DFT results

- gas-phase reaction TaEt5 + H2S → TaEt4(SH) + C2H6: PBE0-D3(BJ) (remark: not checked against measurements) molar enthalpy of reaction, Δ_rH_m, at 298 K -137.0 kJ/mol, ΔrS(298 K, 1 bar) -8 J/(mol K)
- the aqueous oxidation of the Si-H bond of Si(NH2)3-H (a cluster model of hydrogen-rich nitride or polysilazane) by H2O2, 3 further explicit waters, etchant at 1 mol/L, multistep oxidation: PBE0-D3(BJ)/SMD//B3LYP-D4 (remark: this method missed its lab check) relative Gibbs energy of intermediate 4 (adduct, 25 °C, separated reactants taken as zero) -25.8 kJ/mol, Gibbs energy of the fifth transition state relative to the separated reactants (H-O forms, Si-H breaks, O-O breaks and H transfer, 25 °C) 12.0 kJ/mol, G(product complex) − G(separated reactants) at 25 °C -460.8 kJ/mol